Simulation summary

B2GP-PLYP-D3(BJ)//ωB97X-D3(BJ) gives the gas-phase dissociative ionization e⁻ + CHF2Br → CHFBr + F⁺ + 2 e⁻ (remark: this method's mean absolute error is over its lab check's limit) a thermochemical threshold energy at 0 K of 22.30 eV.
HSE06 predicts that a Cr-on-Si substitution in beta-trisilicon tetranitride (P63/m) (charge -2, spin 2, about Cs symmetry, nucleus: Si with 4 N at 1.64 to 1.76 Å, 2.93 Å from the atom with the most spin, mean of 2 alike) has a net spin on the atom (in its Voronoi cell) of 0.029 electrons, a net s spin on the atom (in its PAW sphere) of 0.003 electrons, a net p spin on the atom (in its PAW sphere) of 0.006 electrons and a net d spin on the atom (in its PAW sphere) of 0.006 electrons.